Computed values

RuRh2Al3 [P4/mmm], neutral V(Al) (14-fold site), 24-atom host supercell, chemical potentials taken from the elemental phases
functional: HSE06 hybrid DFT
remark: doubtful: it includes the strain energy of another functional's geometry
defect formation energy: 5.04 eV

Ba3Ga3Si2NbO14 [P321], Ge substituting for Si, 1 in 4
functional: r2SCAN meta-GGA
substitution energy: 3.76 eV

Ti3VIn2 [Amm2]
functional: r2SCAN meta-GGA
remark: doubtful
net moment: 0.05 μB/atom

CaScCu2Ge2 [P-3m1]
functional: DFT (PBEsol)
elastic constant C33: 99.46 GPa
elastic constant C44: 41.05 GPa
Poisson's ratio (Hill average): 0.230

RbNa2TaSe4 [I-42m], (100) surface, 15.1 Å film
functional: DFT-LDA
ionization energy: 5.92 eV

ordered SnSe0.25S0.25Te0.5 [Pm]
functional: PET-MAD-S 1.6 (machine-learned potential)
shear modulus (Hill average): 11.88 GPa
Young's modulus (Hill average): 30.12 GPa
highest zone-centre vibration of the computed cell: 254.7 cm⁻¹
energy of mixing from Sn2STe and Sn2SeTe in the Pmc21 structure: 0.864 meV/atom
Poisson's ratio (Hill average): 0.268
longitudinal speed of sound in a polycrystal: 2.559 km/s

GaAlS3 [Cmc21], 2D sheet, 2-layer
functional: DFT-LDA
mean electron mass: 0.33 m_e

CsRbH2BrCl3 [C2]
functional: DFT (PBEsol)
hole mass (harmonic mean over directions): 1.523 m_e
shear modulus (Hill average): 5.50 GPa
Young's modulus (Hill average): 14.39 GPa
highest zone-centre vibration of the computed cell: 1260 cm⁻¹
energy of mixing from CsRbH2Cl4 and CsRbH2Br4 in the I422 structure: 0.589 meV/atom
Poisson's ratio (Hill average): 0.309